Computed values

According to PBEsol, Hf<sub>2</sub>GeSiO<sub>8</sub> (space group Pm) has a mean atomic volume of 10.5 Å^3/atom.